When Cs4MgCdSn2 [C2/m] (C2/m order with 33% unlike pairs) is calculated with TM (remark: doubtful: it includes the strain energy of another functional's geometry), the energy relative to the C2/m order with 100% unlike pairs is 0.474 meV/atom. We ran LDA on Rb₄CuAgP₂ [No. 8] (remark: doubtful: it includes the strain energy of another functional's geometry) and found that its energy relative to the C2/m order with 100% unlike pairs is 1.847 meV/atom. When ordered K₂Cd₀.₅Zn₀.₅Sn [No. 8] is calculated with GGA-PBEsol, the energy relative to the C2/m order with 100% unlike pairs is 0.414 meV/atom. We ran PET-OMAD-S (machine-learned potential) on Mg3Pb3Cu4In4 [C2/m] (C2/m order with 75% unlike pairs) and found that its energy relative to the C2/m order with 100% unlike pairs is 3.741 meV/atom.